Computed values

Task: estimate the revPBE result for a two-dimensional crystal of Zr2Sn2S4TeSe3.
Answer: mixing enthalpy ΔH_mix with respect to ZrSnS2Se2 and ZrSnS2Te2 in the same 2D structure 1.844 meV/atom